{"compound": "MnRhPtAl", "space_group": "F-43m", "method": "DFT (r2SCAN)", "crystal density [g/cm3]": 11.20, "average nearest-neighbour interatomic distance [Å]": 2.635, "length of lattice vector a [Å]": 6.084, "average nearest-neighbor distance at the 8-coordinate Rh site [Å]": 2.635}
{"compound": "corundum-type Ga2O3", "expt.": "Ga2O3 (β, monoclinic, C2/m): formation enthalpy = -1089.1 kJ/mol", "method": "r2SCAN+D3(BJ)-ATM", "E_f [eV/atom]": -2.1}